Simulation summary

rutile stannic oxide (P42/mnm), Tc atom occupying a Sn lattice site (Tc_Sn), in its lowest form at each charge | HSE06 (remark: the supercell may bias an open shell's anisotropy; not checked against measurements) | change in formation energy at a hydrostatic volume change of -1.5% (charge +2, Fermi level at the valence band top) -107 meV | change in formation energy at a hydrostatic volume change of +1.5% (charge +2, Fermi level at the valence band top) 99 meV | change in formation energy at -2% biaxial strain in the (001) plane (charge +2, Fermi level at the valence band top) -243 meV | change in formation energy at +2% biaxial strain in the (001) plane (charge +2, Fermi level at the valence band top) 159 meV | change in formation energy at -1% strain under uniaxial stress along [100] (charge +2, Fermi level at the valence band top) -27 meV | change in formation energy at +1% strain under uniaxial stress along [100] (charge +2, Fermi level at the valence band top) 17 meV
monoclinic hafnium dioxide, Sc-H pair (Sc_Hf–H_i), in its lowest form at each charge | HSE06 (remark: the pair may not be bound; not checked against measurements) | change in formation energy at a hydrostatic volume change of -1.5% (charge -2, Fermi level at the valence band top) 110 meV | change in formation energy at a hydrostatic volume change of +1.5% (charge -2, Fermi level at the valence band top) -71 meV | change in formation energy at +2% biaxial strain in the (001) plane (charge -2, Fermi level at the valence band top) -257 meV | change in formation energy at -1% strain under uniaxial stress along [100] (charge -2, Fermi level at the valence band top) 135 meV | change in formation energy at +1% strain under uniaxial stress along [100] (charge -2, Fermi level at the valence band top) -128 meV